{"compound": "H-terminated Si0.5Ge0.5(100)-(2×1), one H per dimer atom, with Cl replacing H at 4.9 nm⁻²", "system": "recoil ejection of Cl from the surface, 3.997 eV primary knock-on atom Cl in the topmost position, 1 Cl–Ge bond to the slab, directed along the normal toward vacuum, 1.22 nm² cell, 0 K, one simulation", "method": "r²SCAN molecular dynamics", "instantaneous E_k of Cl in the surface-normal direction at 13.2 fs [eV]": 3.01, "instantaneous E_k of Cl in the surface-normal direction at 26.4 fs [eV]": 2.00, "instantaneous E_k of Cl in the surface-normal direction at 41.8 fs [eV]": 1.26, "instantaneous E_k of Cl in the surface-normal direction at 63.8 fs [eV]": 0.76, "instantaneous E_k of Cl in the surface-normal direction at 90.2 fs [eV]": 0.51}